Calculated properties

crystal; space group; case; theory; result
cubic BaFeO3; -; As(Fe), 1 of 7 replaced; r2SCAN; "DOS near E_F (about ±0.4 eV) 0.127 states/eV per atom; total spin moment m_s of the cell 25 μB"
barium indate (001); C2/m; slab thickness = 17.8 Å; SCAN+rVV10; VBM depth below vacuum 5.00 eV